DFT results

a single Pt adatom at a close-packed step of W(110)
functional: r2SCAN+rVV10
remark: this method missed its lab check on barriers; the slab's magnetism may be an artefact
hopping activation energy on the upper side of the step, on the terrace: 0.682 eV
activation energy for adatom hopping along the foot of the step: 0.500 eV
ES barrier for descent by hopping, E_saddle(step) − E_saddle(terrace): 0.097 eV

isolated Au(ads) at step B (triangular microfacet) of Rh(111)
functional: r2SCAN+rVV10
remark: this method missed its lab check on barriers; the slab's magnetism may be an artefact
hopping activation energy on the upper side of the step, on the terrace: 0.136 eV
activation energy for adatom hopping along the foot of the step: 0.546 eV
step-descent barrier by hopping, from the upper step edge: 0.434 eV
ES barrier for descent by hopping, E_saddle(step) − E_saddle(terrace): 0.307 eV
Eex for descent of the step (from the upper edge): 0.685 eV
ES barrier for descent by exchange, E_saddle(step) − E_saddle(terrace): 0.558 eV

single Ti adatom at an A step (with a square microfacet) of Re(0001)
functional: r2SCAN+rVV10
remark: this method missed its lab check on barriers
hopping activation energy on the upper side of the step, on the terrace: 0.100 eV
activation energy for adatom hopping along the foot of the step: 0.325 eV
step-descent barrier by hopping, from the upper step edge: 0.696 eV
ES barrier for descent by hopping, E_saddle(step) − E_saddle(terrace): 0.828 eV
Eex for descent of the step (from the upper edge): 0.840 eV
ES barrier for descent by exchange, E_saddle(step) − E_saddle(terrace): 0.971 eV

single Hf adatom at a close-packed step of Ir(100)
functional: RPBE
remark: the same calculation in r2SCAN+rVV10 missed its lab check on barriers
hopping activation energy on the upper side of the step, on the terrace: 1.134 eV
activation energy for adatom hopping along the foot of the step: 0.690 eV
step-descent barrier by hopping, from the upper step edge: 1.786 eV
ES barrier for descent by hopping, E_saddle(step) − E_saddle(terrace): 0.805 eV
Eex for descent of the step (from the upper edge): 1.416 eV
ES barrier for descent by exchange, E_saddle(step) − E_saddle(terrace): 0.435 eV

isolated In(ads) at step B (triangular microfacet) of Pt(111)
functional: r2SCAN+rVV10
remark: this method missed its lab check on barriers; the slab's magnetism may be an artefact
hopping activation energy on the upper side of the step, on the terrace: 0.120 eV
activation energy for adatom hopping along the foot of the step: 0.277 eV
step-descent barrier by hopping, from the upper step edge: 0.259 eV
ES barrier for descent by hopping, E_saddle(step) − E_saddle(terrace): 0.217 eV
Eex for descent of the step (from the upper edge): 0.764 eV
ES barrier for descent by exchange, E_saddle(step) − E_saddle(terrace): 0.722 eV